PBEsol predicts that a neutral Ag-on-Rb antisite (site 2 of 2) in Rb4AgFeF8 in C2/m (28-atom cell) (remark: not the ground state) has a mean outward shift of the defect site's first shell of neighbours of -0.020 Å and a largest shift of a host atom of 0.693 Å.
PBE predicts that a neutral As-on-Zr antisite defect (As_{Zr}) in TiP-type ZrAs (32-atom host supercell) has a mean outward shift of the defect site's first shell of neighbours of -0.014 Å and a largest shift of a host atom of 0.123 Å.
PBEsol gives a neutral Si-on-Mg antisite defect (Si_{Mg}) in orthorhombic MgSiO3 perovskite (40-atom host supercell) a mean outward shift of the defect site's first shell of neighbours of 0.079 Å and a largest shift of a host atom of 0.171 Å.
PBE predicts that a neutral Al-site vacancy (V_{Al}) (site 1 of 2) in ordered Ga0.5Al1.5O3 in #148 (40-atom host supercell) has a mean outward shift of the defect site's first shell of neighbours of 0.121 Å and a largest shift of a host atom of 0.315 Å.
PBEsol predicts that a neutral Pd vacancy in LuPd3 in Pm-3m (32-atom cell) has a mean outward shift of the defect site's first shell of neighbours of -0.025 Å and a largest shift of a host atom of 0.063 Å.
PBE+D3(BJ) gives a neutral Nb vacancy (next to 3 S and 3 Se) in Nb2S3Se in P3m1 (24-atom cell) a mean outward shift of the defect site's first shell of neighbours of 0.048 Å and a largest shift of a host atom of 0.531 Å.
PBE predicts that a neutral Nb-site vacancy (V_{Nb}) in TaNbO5 in #12 (28-atom host supercell) (remark: doubtful: the result may have an error that comes from the set-up or the analysis) has a mean outward shift of the defect site's first shell of neighbours of -0.529 Å.
PBEsol gives a neutral C-on-Si antisite defect (C_{Si}) (next to 4 Ge) in Si2Ge5C in #156 (32-atom host supercell) a mean outward shift of the defect site's first shell of neighbours of -0.257 Å and a largest shift of a host atom of 0.270 Å.
LDA gives a neutral O vacancy (next to 1 Ge) in Ba3GeO5 in I4/mcm (36-atom cell) a mean outward shift of the defect site's first shell of neighbours of -0.257 Å and a largest shift of a host atom of 0.264 Å.
r2SCAN gives a neutral Ba-site vacancy (V_{Ba}) in cubic BaZrO3 in #221 (40-atom host supercell) a mean outward shift of the defect site's first shell of neighbours of 0.116 Å and a largest shift of a host atom of 0.116 Å.
PBE predicts that a neutral C-site vacancy (V_{C}) (next to 3 Ge and 1 Si) in GeSi2C3 in #156 (24-atom host supercell) has a mean outward shift of the defect site's first shell of neighbours of -0.013 Å and a largest shift of a host atom of 0.026 Å.
PBEsol gives a neutral Fe-on-Ni antisite defect (Fe_{Ni}) in awaruite (FeNi3) (32-atom host supercell) a mean outward shift of the defect site's first shell of neighbours of 0.005 Å and a largest shift of a host atom of 0.007 Å.
r2SCAN predicts that a neutral N-site vacancy (V_{N}) (site 3 of 3) in ordered W0.8Mo0.2N in #187 (40-atom host supercell) has a mean outward shift of the defect site's first shell of neighbours of -0.042 Å and a largest shift of a host atom of 0.128 Å.
PBEsol predicts that a neutral N-site vacancy (V_{N}) (next to 3 Al and 1 Ga) in ordered Ga0.5Al0.5N in #156 (36-atom host supercell) has a mean outward shift of the defect site's first shell of neighbours of -0.021 Å and a largest shift of a host atom of 0.064 Å.
LDA predicts that a neutral Al-site vacancy (V_{Al}) in Ga2AlP3 in #156 (24-atom host supercell) has a mean outward shift of the defect site's first shell of neighbours of -0.156 Å and a largest shift of a host atom of 0.190 Å.
PBE gives a neutral Al-on-Cu antisite defect (Al_{Cu}) in theta-Al2Cu in #140 (24-atom host supercell) a mean outward shift of the defect site's first shell of neighbours of 0.065 Å and a largest shift of a host atom of 0.092 Å.
PBE+D3(BJ) gives a neutral Se-site vacancy (V_{Se}) in HfSSe in #156 (27-atom simulation cell, +1.5% equibiaxial strain parallel to (0001)) a mean outward shift of the defect site's first shell of neighbours of 0.319 Å and a largest shift of a host atom of 0.320 Å.
PBE gives a neutral Na-site vacancy (V_{Na}) (site 3 of 3) in Na3GdBr6 in #146 (30-atom host supercell) a mean outward shift of the defect site's first shell of neighbours of 0.106 Å and a largest shift of a host atom of 0.115 Å.
PBE gives a neutral Ga-on-P antisite defect (Ga_{P}) in Ga2NP in #160 (28-atom host supercell) a mean outward shift of the defect site's first shell of neighbours of 0.054 Å and a largest shift of a host atom of 0.152 Å.
PBEsol predicts that a neutral Mn-site vacancy (V_{Mn}) in CsMn2P2 in #139 (25-atom host supercell) has a mean outward shift of the defect site's first shell of neighbours of -0.133 Å and a largest shift of a host atom of 0.186 Å.
PBEsol gives a neutral Ge-site vacancy (V_{Ge}) (site 3 of 4) in Ge2Si in #12 (36-atom host supercell) a mean outward shift of the defect site's first shell of neighbours of -0.582 Å and a largest shift of a host atom of 2.108 Å.
PBEsol predicts that a neutral As-site vacancy (V_{As}) in In3PAs2 in #119 (30-atom simulation cell, -1.5% equibiaxial strain parallel to (001)) has a mean outward shift of the defect site's first shell of neighbours of -0.388 Å and a largest shift of a host atom of 0.476 Å.
PBE gives a neutral Si-on-Hf antisite defect (Si_{Hf}) in ordered Hf0.5Ti0.5Si2 in #38 (30-atom host supercell) a mean outward shift of the defect site's first shell of neighbours of -0.036 Å and a largest shift of a host atom of 0.156 Å.
PBEsol gives a neutral Nb-site vacancy (V_{Nb}) in ordered Ta0.5Nb0.5Ru3 in #123 (32-atom host supercell) a mean outward shift of the defect site's first shell of neighbours of -0.086 Å and a largest shift of a host atom of 0.115 Å.